First-principles data

Compound & System & Functional & Remark & Result \\
\hline
amorphous Si42C10O64 cell representing H-free SiOC with 9 at.% C & one H2O molecule, at the bottleneck of one simulation cell, within a ring of 7 Si and 7 O, centered 2.28 Å from the nearest atom of the unperturbed glass, shortest contact H···O 1.88 Å & transition-state theory on r2SCAN+rVV10 & not checked against measurements; the glass is a bond-switching model; may hold only below about 10^1 Pa; for the intact gas, which may also react with the glass; uncertain by an order of magnitude or more; a real film may be far more permeable & decimal logarithm of the permeability P (mol m⁻¹ s⁻¹ Pa⁻¹) of that simulation cell in the dilute-gas limit at 25 °C -18.5 \\
densified amorphous SiO2 & one CO2 molecule, at one cell's bottleneck, in a ring of 8 Si and 8 O atoms, centred 2.11 Å from the nearest atom of the undisturbed glass, closest contact C to O 2.43 Å & transition-state theory on r2SCAN+rVV10 & not checked against measurements; the glass is a bond-switching model; a lower path may be missing; uncertain by an order of magnitude or more; a real film may be far more permeable & decimal logarithm of the permeability P (mol m⁻¹ s⁻¹ Pa⁻¹) of that simulation cell in the dilute-gas limit at 25 °C -55.2; decimal logarithm of the permeability P (mol m⁻¹ s⁻¹ Pa⁻¹) of that simulation cell in the dilute-gas limit at 200 °C -40.9; decimal logarithm of the permeability P (mol m⁻¹ s⁻¹ Pa⁻¹) of that simulation cell in the dilute-gas limit at 400 °C -33.6; decimal logarithm of the permeability P (mol m⁻¹ s⁻¹ Pa⁻¹) of that simulation cell in the dilute-gas limit at 900 °C -26.1 \\